Within r2SCAN+rVV10, Cu2MgGeSe4 in No. 82 is found to have a density of 5.02 g/cm3, an energy relative to competing phases of 32 meV/atom and a cohesive energy (E_coh) of 3.68 eV per atom.

Within r2SCAN, KScCr2O8 in No. 147 is found to have a density of 2.71 g/cm3, an energy relative to competing phases of -64 meV/atom and a cohesive energy (E_coh) of 5.25 eV per atom.

perovskite LiNiH3 was studied in r2SCAN, where its density equals 3.43 g/cm3, its energy relative to competing phases equals -20 meV/atom, its cohesive energy (E_coh) equals 2.94 eV per atom and its density of states at the Fermi level equals 0.14 per eV per atom.

Rb2Au3 in No. 212 was studied in r2SCAN, where its density equals 8.40 g/cm3, its energy relative to competing phases equals 132 meV/atom, its cohesive energy (E_coh) equals 2.56 eV per atom and its density of states at the Fermi level equals 0.29 per eV per atom.

Within r2SCAN, cubic Laves phase LuAl2 is found to have a density of 6.65 g/cm3, an energy relative to competing phases of -87 meV/atom, a cohesive energy (E_coh) of 4.38 eV per atom and a density of states at the Fermi level of 0.56 per eV per atom. When it is measured, the density is 6.552 g/cm³ (X-ray density).

ZrTiNb8 in No. 160 was studied in r2SCAN, where its density equals 7.98 g/cm3, its cohesive energy (E_coh) equals 6.13 eV per atom and its density of states at the Fermi level equals 1.414 per eV per atom.

Within optB86b-vdW, InBO2 in No. 4 is found to have a density of 4.03 g/cm3 and an energy relative to competing phases of 93 meV/atom.

Ga2Se3 in No. 166 was studied in r2SCAN+rVV10, where its density equals 5.75 g/cm3, its cohesive energy (E_coh) equals 3.35 eV per atom and its density of states at the Fermi level equals 0.117 per eV per atom. Experiment gives Ga2Se3 (phase not stated) a cohesive energy of 3.37 eV per atom (heats of formation).